Simulation summary

Within DFT-PBEsol, NaCrO2 (C2/m) (+1.5% uniaxial strain along [001]) is found to have a lattice parameter a of 5.027 angstrom, a cell length b of 2.977 angstrom, a length of lattice vector c of 5.677 angstrom, a density of 4.409 g/cm^3, an average nearest-neighbor distance of 2.089 angstrom and a d$_{min}$(Cr–first shell) of 2.003 angstrom.
Within DFT-PBEsol, bismuth antimonide (R3m, No. 160) (+3% (11-20) biaxial strain) is found to have a mean in-plane normal stress in the tension-positive convention of 2.045 GPa.
AGS (P-6m2, No. 187) was studied in DFT (LDA), where its ΔE$_{f}$ equals -0.21 eV atom⁻¹. As measured, AgGaS2 (I-42d) has a formation enthalpy of -302.8 kJ/mol (298 K, EMF).
CuPt-ordered Ga2AsSb (R3m) (on the lattice of Al2AsSb) was studied in PET-OMat-S (machine-learned potential), where its softest optical mode frequency at q = 0 (negative if unstable) equals 49.15 cm-1.